In2SeS2 [Cm] / r2SCAN+rVV10 / mean atomic volume: 23.6 Å3/atom
NiPbO3 [No. 62] / hybrid DFT (HSE06) (remark: the magnetic order is undecided) / net magnetic moment μ: 0.00 μ_B/atom
(0001) Ta2Ga2PbSr3O12 surface [No. 148] / DFT (r2SCAN) / surface energy σ: 1.39 J m-2
CeZr3C2N2 [P21/m] / DFT-PBEsol / shear elastic modulus: 144 GPa / Young's modulus of elasticity: 354 GPa
ReCaKO5 [No. 129] / hybrid DFT (HSE06) / calculated direct gap Eg^dir: 3.32 eV
AlLa3Se6 [No. 36] / DFT (r2SCAN) / net magnetic moment μ: 0.00 μ_B/atom
CdNi3B2 [No. 12] / DFT (r2SCAN) / net magnetic moment μ: 0.00 μ_B/atom
Zn4Mg5Li12S15 [No. 44] / hybrid DFT (HSE06) / calculated direct gap Eg^dir: 3.92 eV
Li16Ni4CrO32P7 [No. 1] / r2SCAN+U / shear elastic modulus: 30 GPa / Young's modulus of elasticity: 75 GPa
Al2CO [No. 122] / DFT (r2SCAN) / formation energy from the elements: -1.41 eV/atom
Si8Sb3As8 [No. 147] / r2SCAN+D4 / density: 4.01 g/cm³ / energy above the lowest-energy combination of other phases: 34 meV atom⁻¹
Li11Nb3WO15(O2) [Cm] / hybrid DFT (HSE06) / calculated band gap: 4.78 eV